Calculated properties

Calculations on tetragonal La$_{4}$Cu$_{4}$O$_{4}$SeS$_{3}$ (P4mm, No. 99) with r²SCAN yield a largest Pockels coefficient of 0.43 pm/V, a largest n3r of 6.86 pm/V and a largest n3r over the permittivity along the field of 0.36 pm/V.
With HSE06 + SOC, we obtain for positive charge carriers (holes) in orthorhombic potassium zirconate (K$_{2}$ZrO$_{3}$) (Pnma, No. 62) a Seebeck coefficient at 300 K (doping 1e+18 per cm³) of 671 μV/K, a Seebeck coefficient at 300 K (doping 1e+19 per cm³) of 473 μV/K, a Seebeck coefficient at 300 K (doping 1e+20 per cm³) of 276 μV/K and a Seebeck coefficient at 300 K (doping 1e+21 per cm³) of 95 μV/K.